{"compound": "bilayer of MoSSe (S-Mo-Se from the bottom) on MoSe2 midway between AbA BaB and AbA CbC stacking", "system": "registry given bottom first, anions in caps, strained to a shared lattice constant a", "method": "RPA@PBEsol on r2SCAN+rVV10 geometries", "remark": "not checked against measurements; sensitive to the layer spacing, which this method didn't relax", "E − E(AbA BaB) [meV per unit cell]": 20.40}
{"compound": "a bilayer of H-WSTe (S-W-Te from the bottom) on MoSe2 with its upper layer shifted 7/12 of the cell's long diagonal from AbA AcA stacking", "system": "sites lettered from the bottom, anions in capitals, strained to a common lattice, AbA BaB is at 1/3", "method": "r2SCAN+rVV10", "remark": "not checked against measurements", "E − E(AbA BaB) [meV per unit cell]": 17.08, "interlayer separation measured between the facing planes of atoms [Å]": 3.235, "ΔV (top vacuum − bottom vacuum) [mV]": 1419.1}
{"compound": "bilayer of WSSe (Se-W-S from the bottom) on WSSe (S-W-Se from the bottom) in AbA AcA stacking", "system": "bottom-up stacking notation, uppercase anions", "method": "optB86b-vdW", "remark": "not checked against measurements; sensitive to the choice of valence shells", "E − E(AbA BaB) [meV per unit cell]": 69.05, "interlayer separation measured between the facing planes of atoms [Å]": 3.777}
{"compound": "bilayer of WSSe (Se-W-S from the bottom) on WSe2 in AbA AcA stacking", "system": "registry given bottom first, anions in caps, strained to a shared lattice constant a", "method": "r2SCAN+rVV10", "remark": "not checked against measurements", "E − E(AbA BaB) [meV per unit cell]": 70.14, "interlayer separation measured between the facing planes of atoms [Å]": 3.852, "ΔV (top vacuum − bottom vacuum) [mV]": -700.7}
{"compound": "a bilayer of MoSSe (Se-Mo-S from the bottom) on WSe2 in AbA AcA stacking", "system": "sites lettered from the bottom, anions in capitals, strained to a common lattice", "method": "optB86b-vdW", "remark": "not checked against measurements; sensitive to the choice of valence shells", "E − E(AbA BaB) [meV per unit cell]": 71.56, "interlayer separation measured between the facing planes of atoms [Å]": 3.767}
{"compound": "bilayer of WSSe (S-W-Se from the bottom) on MoSSe (Se-Mo-S from the bottom) in AbA CbC stacking", "system": "registry given bottom first, anions in caps, strained to a shared lattice constant a", "method": "DFT-LDA", "remark": "not checked against measurements", "E − E(AbA BaB) [meV per unit cell]": 17.78, "interlayer separation measured between the facing planes of atoms [Å]": 2.923, "ΔV (top vacuum − bottom vacuum) [mV]": 27.7, "interlayer C-mode frequency (rigid-layer approximation) [cm-1]": 16.6, "rigid-layer breathing mode frequency [cm-1]": 26.8}